{"compound": "SrNiGe2", "space_group": "Cmcm", "system": "(111) facet, without spin polarization", "method": "r2SCAN", "electron work function [eV]": 3.70}
{"compound": "HfAg3", "space_group": "Pmmn", "system": "(021) facet", "method": "r2SCAN", "electron work function [eV]": 4.34}